Calculated properties

We ran RPBE on r2SCAN+rVV10 geometries on a shorted capacitor of polar (Pca21) Hf0.5Zr0.5O2 (111) between Ru(0001) electrodes (6 cation planes thick, ordered alloy, hcp Ru strained to fit the film, abrupt single-domain model, polarization counted from cubic fluorite, with 1/2 H added for each outermost cation at its top interface, polarized toward the top interface) (remark: not checked against measurements; includes any change in the interface's reconstruction) and found that its energy change from the stoichiometric interface (relative to H2 at 0 K, uncorrected) is -0.33 eV per H added. We ran r2SCAN+rVV10 on a short-circuited Pt(111)/wurtzite Al0.67Sc0.33N(0001)/Pt(111) capacitor (8 cation planes thick, ordered alloy with zigzag chains of the rarer cation, fcc Pt strained to fit the film, abrupt single-domain model, with 1/3 H added for each outermost cation at its top interface, polarized toward the top interface) (remark: not checked against measurements; includes any change in the interface's reconstruction) and found that its energy change from the stoichiometric interface (relative to H2 at 0 K, uncorrected) is -0.19 eV per H added. When a shorted capacitor of polar (Pca21) Hf0.5Zr0.5O2 (001) between Mo(110) electrodes (8 cation planes thick, ordered alloy, bcc Mo strained to fit the film, abrupt single-domain model, polarization counted from cubic fluorite, with 1/2 H added for each outermost cation at its top interface, polarized away from the top interface) is calculated with LDA on r2SCAN+rVV10 geometries (remark: not checked against measurements; includes any change in the interface's reconstruction), the energy change from the stoichiometric interface (relative to H2 at 0 K, uncorrected) is -0.65 eV per H added. We ran LDA on r2SCAN+rVV10 geometries on a shorted capacitor of wurtzite Al0.67Sc0.33N (0001) between Al(111) electrodes (8 cation planes thick, ordered alloy with zigzag chains of the rarer cation, fcc Al strained to fit the film, abrupt single-domain model, with 1/3 H added for each outermost cation at its top interface, polarized toward the top interface) (remark: not checked against measurements; an electrode reconstructed; an electrode reconstructed in the reference capacitor; includes any change in the interface's reconstruction) and found that its energy change from the stoichiometric interface (relative to H2 at 0 K, uncorrected) is -0.12 eV per H added.